DFT results

Fr2MoCuI6 (Fm-3m) was studied in GGA-PBEsol (remark: not the ground state), where its Poisson's ratio (Hill average) equals 0.367, its longitudinal speed of sound in a polycrystal equals 2.493 km/s, its transverse speed of sound in a polycrystal equals 1.141 km/s and its elastic Debye temperature equals 116.2 K.

Within GGA-PBEsol, CaLaIrCu (Amm2) is found to have a Poisson's ratio (Hill average) of 0.310, a longitudinal speed of sound in a polycrystal of 3.641 km/s, a transverse speed of sound in a polycrystal of 1.912 km/s and an elastic Debye temperature of 224.9 K.

NbRu3B (Pm-3m) was studied in HISS+SOC, where its Poisson's ratio (Hill average) equals 0.227, its longitudinal speed of sound in a polycrystal equals 7.575 km/s, its transverse speed of sound in a polycrystal equals 4.503 km/s and its elastic Debye temperature equals 633.2 K.

Within HISS, NiAlP (F-43m) is found to have a Poisson's ratio (Hill average) of 0.350, a longitudinal speed of sound in a polycrystal of 6.929 km/s, a transverse speed of sound in a polycrystal of 3.325 km/s and an elastic Debye temperature of 472.9 K.

Within PET-OMAD-S (machine-learned potential), RhSi2 (Fm-3m) is found to have a Poisson's ratio (Hill average) of 0.400, a longitudinal speed of sound in a polycrystal of 5.997 km/s, a transverse speed of sound in a polycrystal of 2.452 km/s and an elastic Debye temperature of 335.9 K.

VWCuPt (Pmmm) was studied in GGA-PBEsol, where its Poisson's ratio (Hill average) equals 0.343, its longitudinal speed of sound in a polycrystal equals 5.000 km/s, its transverse speed of sound in a polycrystal equals 2.445 km/s and its elastic Debye temperature equals 342.3 K.

Within GGA-PBEsol, Ti6PdAg (Pm-3) is found to have a Poisson's ratio (Hill average) of 0.338, a longitudinal speed of sound in a polycrystal of 5.667 km/s, a transverse speed of sound in a polycrystal of 2.805 km/s and an elastic Debye temperature of 372.7 K.

Within optB88-vdW, Cu3AuN (Pm-3m) is found to have a Poisson's ratio (Hill average) of 0.370, a longitudinal speed of sound in a polycrystal of 4.404 km/s, a transverse speed of sound in a polycrystal of 2.000 km/s and an elastic Debye temperature of 290.2 K.